formula & system & theory & remark & thermochemical threshold energy at 0 K [eV] \\
\hline
gas-phase dissociative ionization e⁻ + InH2(iPr) → InH2 + iPr⁺ + 2 e⁻ & - & B2GP-PLYP-D3(BJ)//ωB97X-D3(BJ) & not checked against measurements & 9.63 \\
the gas-phase dissociative ionization e⁻ + Mo(cod)(CO)3 → Mo(CO)3⁺ + cod + 2 e⁻ & cod: 1,5-cyclooctadiene & ωB97M-V//ωB97X-D3(BJ) & not checked against measurements; far from the other functionals & 10.02 \\
gas-phase dissociative electron attachment e⁻ + 4-FC6H4NH2 → C6H5FN⁻ (SMILES [NH]c1ccc(F)cc1) + H & parent molecule: 4-fluoroaniline & r2SCAN-D4//ωB97X-D3(BJ) & not checked against measurements & 2.14 \\
gas-phase reaction e + BCl$_{2}$(NSi$_{2}$H$_{6}$) → BCl(NSi$_{2}$H$_{6}$) + Cl⁺ + 2e & - & ωB97M-V//ωB97X-D3(BJ) & not checked against measurements & 18.21 \\
gas-phase reaction e + Co(CO)$_{2}$(NO)(N$_{2}$) → CO⁺ + Co(CO)(NO)(N$_{2}$) + 2e & - & ωB97M-V//ωB97X-D3(BJ) & not checked against measurements; spin-contaminated & 15.37 \\
dissociative electron attachment to gas-phase NiOI yielding NiI⁻ + O & - & CCSD(T)//ωB97X-D3(BJ) & not checked against measurements; a ground state's spin is unsure & 1.91 \\
gas-phase dissociative ionization e⁻ + InMe(NEt2) → In(NEt2)⁺ + CH3 + 2 e⁻ & - & B2GP-PLYP-D3(BJ)//ωB97X-D3(BJ) & not checked against measurements & 7.40 \\
the gas-phase dissociative electron attachment e⁻ + GeMe3(NSi2H6) → GeMe2(NSi2H6)⁻ + CH3 & - & ωB97M-V//ωB97X-D3(BJ) & not checked against measurements & 1.47 \\
H-atom loss on electron ionization of gaseous IrHF (products: IrF⁺ + H + 2 e⁻) & - & PBE0-D3(BJ)//ωB97X-D3(BJ) & not checked against measurements; a ground state's spin is unsure & 12.20 \\
dissociative electron attachment to gas-phase CClBr$_{2}$ yielding Br⁻ and CClBr & - & CCSD(T)//ωB97X-D3(BJ) & not checked against measurements & -1.10 \\
dissociation of gas-phase InH$_{2}$(NH$_{3}$) on electron capture into neutral H and a loose fragment complex of overall formula InH(NH$_{3}$)⁻ & - & CCSD(T)//ωB97X-D3(BJ) & not checked against measurements & 1.51 \\
Cl-atom loss on electron ionization of gaseous BCl$_{3}$(NH$_{3}$) (products: BCl$_{2}$(NH$_{3}$)⁺ + Cl + 2 e⁻) & - & r2SCAN-D4//ωB97X-D3(BJ) & not checked against measurements & 10.52 \\
the gas-phase ion-pair formation e⁻ + PHEt → PH⁻ + C2H5⁺ + e⁻ & - & PBE0-D3(BJ)//ωB97X-D3(BJ) & not checked against measurements & 9.94 \\
fragmentation of an isolated Al(SH)$_{2}$ molecule into Al(SH)⁻ and SH upon electron attachment & - & r2SCAN-D4//ωB97X-D3(BJ) & not checked against measurements & 2.06 \\
gas-phase dissociative ionization e⁻ + SiMe2(OMe)2 → SiMe(OMe)2 + CH3⁺ + 2 e⁻ & - & B2GP-PLYP-D3(BJ)//ωB97X-D3(BJ) & not checked against measurements & 13.76 \\
gas-phase dissociative electron attachment e⁻ + SnH2Me2 → SnH2Me⁻ + CH3 & - & ωB97M-V//ωB97X-D3(BJ) & not checked against measurements & 1.25 \\
gas-phase reaction e + TiCl(NH$_{3}$) → NH$_{3}$⁺ + TiCl + 2e & - & B2GP-PLYP-D3(BJ)//ωB97X-D3(BJ) & not checked against measurements; a ground state's spin is unsure & 11.14 \\
the gas-phase dissociative ionization e⁻ + IrCp(CO)(PH3) → Ir(CO)(PH3) + Cp⁺ + 2 e⁻ & - & r2SCAN-D4//ωB97X-D3(BJ) & not checked against measurements & 12.02 \\
gas-phase dissociative ionization e⁻ + Mo(C2Me2)(CO)4 → Mo(C2Me2)(CO)3 + CO⁺ + 2 e⁻ & C2Me2: 2-butyne & B2GP-PLYP-D3(BJ)//ωB97X-D3(BJ) & not checked against measurements & 15.80 \\
gas-phase dissociative electron attachment e⁻ + Ta(NtBu)(OH)2 → Ta(NtBu)(OH)⁻ + OH & - & r2SCAN-D4//ωB97X-D3(BJ) & not checked against measurements & 4.73 \\
gas-phase dissociative ionization e⁻ + MoCpCl(CO)2 → MoCp(CO)2⁺ + Cl + 2 e⁻ & - & ωB97M-V//ωB97X-D3(BJ) & not checked against measurements; a ground state's spin is unsure & 10.74 \\
electron-impact ion-pair formation from gas-phase IrClBr$_{3}$ giving IrClBr$_{2}$⁺ and Br⁻ & - & r2SCAN-D4//ωB97X-D3(BJ) & not checked against measurements; a ground state's spin is unsure & 7.63 \\
gas-phase dissociative ionization e⁻ + SiEtF3 → SiEtF2⁺ + F + 2 e⁻ & - & CCSD(T)//ωB97X-D3(BJ) & not checked against measurements & 14.59 \\
gas-phase dissociative electron attachment e⁻ + GeCpCl3 → GeCl3 + Cp⁻ & - & B2GP-PLYP-D3(BJ)//ωB97X-D3(BJ) & not checked against measurements & 0.86 \\